r²SCAN+rVV10 gives a surface Si atom (bonded to 3 Si, and to Co of the adsorbate; 0.3 Å below the adsorbate-free surface's top heavy atom) beside intact adsorbed Co(CO)3(NO) on bare Si(100) slab with p(2×2) dimer buckling (adsorption density 0.85 nm⁻²) a length of the shortest silicon–silicon bond of 2.33 Å, an upper end of the Si–Si bond-length range of 2.37 Å and a Si–Co bond length to the adsorbate of 2.42 Å.